Calculated properties

Q: What does r²SCAN give for orthorhombic ordered Mg$_{0.4}$Zn$_{0.6}$ (Cmce)?
A: The DOS at the Fermi level is 0.21 per eV per atom.

Task: estimate the r²SCAN result for tetragonal Am1 Au4 (I4/mmm).
Answer: DOS at the Fermi level 0.49 per eV per atom